Calculated properties

With DD-r2SCAN, we obtain for the La_Hf-H_i associate in monoclinic hafnium dioxide (#14) (in its lowest form at each charge) (remark: not checked against measurements) a defect relaxation volume in charge state +1 at EF = E_VBM of 12.7 Å³ and a charge-state +1 relaxation volume, Fermi level pinned to the conduction band edge of 13.9 Å³. Calculations on nitrogen vacancy near the Al2SiO5/GaN(0001) interface (1.5 Å into the GaN from interface 1, the Ga face, (0001), of GaN against Al2SiO5, at a site bonded to 4 Ga) with HSE06 (remark: one site in one model; a metastable level; this method missed its lab check) yield a 0/-1 CTL relative to the GaN VBM of 2.76 eV, a (0/-1) charge transition level below the CBM of GaN of 0.45 eV, a thermodynamic transition level ε(0/-1) relative to the valence band maximum of amorphous Al2SiO5 of 3.55 eV and an E_CBM(a-Al2SiO5) − ε(0/-1) of 2.17 eV. Calculations on an additional N atom in a-Ta50Si20N30 (mean over cells, without zero-point energy) with r2SCAN (remark: not checked against measurements; the glass itself settled at a site, which makes this unsure; exchange with the host's own atoms wasn't searched, and may be easier; for H in metallic glasses such barriers are mostly above the measured ones; a learned potential made the glass) yield a diffusion barrier of 2.27 eV. Calculations on an O atom (bonded to 2 In and 2 Ga; 2.54 Å from the defect) at an O vacancy holding one H (charge -1; as H on metal; the missing O was bonded to 2 In and 2 Ga; nearest metals In at 1.6 Å, In at 2.0 Å, Ga at 2.2 Å, Ga at 3.0 Å and Ga at 3.3 Å) in indium gallium oxide (amorphous, 2 In per 1 Ga) with HSE06 on r2SCAN geometries (remark: such values missed their lab check; a learned potential made the glass; it may ionize in a larger cell; metals trap two of the electrons, and in HSE06 such forms are almost never as stable as charge +1; includes a lasting rearrangement of the glass) yield a NQCC C_Q for ¹⁷O of 1.22 MHz. Calculations on C interstitial transport along the (131) twin in C54-structured TiSi2 (with a the shortest axis and c the longest) with r2SCAN (remark: not checked against measurements) yield a point-defect segregation energy from bulk TiSi2 (negative if exothermic) of -1.29 eV. Calculations on the reaction MoCp(CO)2(NO)* → MoCp(CO)2* + NO* on Mo(110) precovered with 9.1 CO per nm² (1.75 nm² cell) with rev-vdW-DF2 (remark: the barrier may be too high, as the path starts above the reactants' lowest state; the saddle has no imaginary mode on a rigid slab; a lower path, on which other bonds change too, may exist) yield a Mo–O distance in the transition state, breaking bond of 2.70 Å, a net atomic Bader charges summed over the adsorbate in the transition state of -2.36 e and a zero-point energy correction to the forward activation energy of -0.07 eV. Calculations on a single Mo adatom at a square-microfacet (A-type) step on the Ti(0001) surface with PBEsol (remark: the same calculation in r2SCAN+rVV10 missed its lab check on metal adatoms; the adatom is metastable, as it's lower once it enters or rearranges the surface) yield an atomic adsorption energy at the ascending step edge, relative to the free atom (negative if bound) of -6.400 eV. With harmonic transition-state theory on r2SCAN+rVV10//rev-vdW-DF2, we obtain for the reaction AlH(CH3)Cl* → AlH(CH3)* + Cl* on Al-terminated NiAl(100) (remark: the same calculation in rev-vdW-DF2 missed its lab check on barriers) a 200 °C forward rate constant, log10(k/s⁻¹) of 10.8, a 300 °C forward rate constant, log10(k/s⁻¹) of 11.3, a 400 °C forward rate constant, log10(k/s⁻¹) of 11.6, a log10 of the backward rate constant in site⁻¹ s⁻¹ at 300 °C and unit coverages of 8.1 and a log10 of the reactive sticking coefficient at 300 °C of 0.0. Calculations on an ordered monolayer of the thiol C6H6S (R-SH → RS* + H*, R = phenyl, H* on a surface anion) on bare tetragonal SrTiO3(001), SrO-ended (4.95 molecules per nm², 3 per cell) with optB88-vdW on rev-vdW-DF2 geometries (remark: not checked against measurements; protons moved, so the layer isn't quite the equation's product) yield a reaction energy per molecule relative to the uncoated surface and gas-phase molecules (negative = favorable) of -1.66 eV. Calculations on an isolated [100] nanowire with a diameter of 0.63 nm, made of ditantalum silicide (Ta2Si) (#140) (12 atoms per repeat, as Ta8Si4) with PBEsol on rescaled r2SCAN geometries (remark: not checked against measurements) yield an energy per atom relative to the bulk crystal at 0 K of 1.893 eV/atom and an energy relative to bulk, normalised to the nominal surface area (T = 0 K) of 3.01 J/m². With HSE06-D3//r2SCAN+rVV10, we obtain for CoCp(CO)2 adsorbed on chlorinated rutile TiO2(110), with 2.6 terminal Cl and 2.6 bridging Cl per nm² (coverage 0.87 per nm², intact) (remark: not checked against measurements; depends on the slab's thickness) an adsorption energy, defined as E(adsorbate/surface) − E(surface) − E(free adsorbate) of -1.17 eV. Calculations on gaseous Co(CO)2(NO)(NMe3) (name: dicarbonyl(nitrosyl)(trimethylamine)cobalt) with G0W0@ωB97X-D3(BJ)//ωB97X-D3(BJ) (remark: not checked against measurements; spin-contaminated) yield a negative of the energy of occupied level 13 relative to vacuum, counted from the highest, degenerate levels grouped of 14.5 eV, a negative of the energy of occupied level 14 relative to vacuum, counted from the highest, degenerate levels grouped of 14.6 eV, a negative of the energy of occupied level 15 relative to vacuum, counted from the highest, degenerate levels grouped of 14.8 eV, a negative of the energy of occupied level 16 relative to vacuum, counted from the highest, degenerate levels grouped of 15.1 eV, a negative of the energy of occupied level 17 relative to vacuum, counted from the highest, degenerate levels grouped of 15.4 eV and a negative of the energy of occupied level 18 relative to vacuum, counted from the highest, degenerate levels grouped of 15.7 eV. Calculations on the removal of one surface atom as GeO(g) on Ge(111):Cl (1 ML Cl on the top Ge atoms) after adsorption of 7.2 O per nm² (1.25 nm² cell) with rev-vdW-DF2//r2SCAN+rVV10 (remark: not checked against measurements; a rebuilt layer, which a real surface needn't reach; an upper bound) yield a removal energy at the easiest site found, with any ligands taken from the surface of 2.97 eV. With HSE06 on r2SCAN geometries, we obtain for a Ga atom (bonded to 5 O; 3.87 Å from the defect) at an O vacancy holding two H (charge 0; as two H on metals; the missing O was bonded to 2 In and 2 Ga; nearest metals Ga at 1.6 Å, Ga at 1.9 Å, In at 2.9 Å, In at 3.4 Å and In at 3.5 Å) in amorphous InGaZnO_x (In/Ga/Zn molar ratio 3/2/1) (remark: such values missed their lab check; a learned potential made the glass; includes a lasting rearrangement of the glass) a ⁷¹Ga NMR quadrupolar coupling parameter C_Q of -18.5 MHz. With rev-vdW-DF2, we obtain for solid Al2Co(acac)4(OiPr)4 (molecular crystal, space group C2/c, 2 formula units per primitive cell) a ρ of 1.314 g/cm3 and a lattice parameter (unique axis) of 15.042 Å. Calculations on the third intermediate in the aqueous cleavage of the Hf-O bond of HfF3-OHf(OH)3 (a cluster model of HfO2) by H2O2 (keeping its O-O bond) (3 further explicit waters, etchant at 1 mol/L, a path on which the metal first binds the new group; at this point: with the bond whole and a new group other than water on the metal) with B3LYP-D4/C-PCM yield a Hf–O(leaving group) distance of 2.215 Å.